| compound | case | theory | remark | quadrupole coupling C_Q of ⁶⁷Zn [MHz] |
|---|---|---|---|---|
| InGaZnO₄ in the amorphous state | Zn atom (bonded to 5 O; 3.86 Å from the defect) at an O vacancy (charge 0; the missing O was bonded to 1 In and 2 Ga; nearest metals Ga at 1.9 Å, In at 2.2 Å, Ga at 3.0 Å, In at 3.0 Å and Zn at 3.5 Å) | LAK on r²SCAN geometries | such values missed their lab check; a learned potential made the glass; includes a lasting rearrangement of the glass | 21.2 |